{"formula": "monoclinic Ga₃PAsSb(010) slab", "sg": "No. 8", "case": "film thickness 6.2 Å", "xc": "PBE", "surface energy σ [J/m2]": 0.57}